Calculations on triclinic C20H14Cl6Hg3N4 [P-1, No. 2] with r2SCAN+rVV10 yield a mean Hg Bader volume of 21.8 Å3, a mean C Bader volume of 10.4 Å3, a mean N Bader volume of 13.5 Å3, a mean H Bader volume of 6.6 Å3 and a mean Cl Bader volume of 31.3 Å3.
With r2SCAN+rVV10, we obtain for monoclinic La4Sb3N2 [C2/m, No. 12] a mean La Bader volume of 24.6 Å3, a mean Sb Bader volume of 44.6 Å3 and a mean N Bader volume of 16.5 Å3.
With r2SCAN, we obtain for NaTlOsF6 [P312] a mean Na Bader volume of 8.4 Å3, a mean Tl Bader volume of 32.4 Å3, a mean Os Bader volume of 12.3 Å3 and a mean F Bader volume of 16.8 Å3.
With r2SCAN, we obtain for YAg5Se4 [Immm] a mean Ag Bader volume of 22.1 Å3, a mean Y Bader volume of 15.5 Å3 and a mean Se Bader volume of 27.7 Å3.
With r2SCAN, we obtain for triclinic WRh4Pt7 [P-1, No. 2] a mean W Bader volume of 12.3 Å3, a mean Rh Bader volume of 13.7 Å3 and a mean Pt Bader volume of 15.7 Å3.
Calculations on Ba2SbAt [R-3m] with r2SCAN+rVV10 yield a mean Ba Bader volume of 31.7 Å3, a mean Sb Bader volume of 60.3 Å3 and a mean At Bader volume of 62.6 Å3.
With r2SCAN, we obtain for orthorhombic CaCu5Ga7 [Imm2, No. 44] a mean Ca Bader volume of 13.0 Å3, a mean Cu Bader volume of 13.6 Å3 and a mean Ga Bader volume of 16.0 Å3.
With r2SCAN+rVV10, we obtain for rhombohedral Pb3MgCl8 [R-3m, No. 166] a mean Pb Bader volume of 24.5 Å3, a mean Mg Bader volume of 5.8 Å3 and a mean Cl Bader volume of 32.2 Å3.